Simulation summary

NbTaO₅ (space group Cmcm, No. 63) was studied in vdW-DF-cx, where its calculated smallest direct gap equals 1.193 eV. PbSnO2 (space group Cmc21) (at 4.5 GPa) was studied in rVV10 (remark: doubtful), where its hole mass (harmonic mean over directions) equals 2.133 m_e. TaSiC2 (space group P3m1) was studied in rev-vdW-DF2 (remark: doubtful: it includes the strain energy of another functional's geometry), where its formation energy equals -0.04 eV/atom. A 2D sheet of PtSe was studied in SevenNet-0 (machine-learned potential), where its lowest optical phonon at the zone centre (negative if imaginary) equals 64.21 cm⁻¹.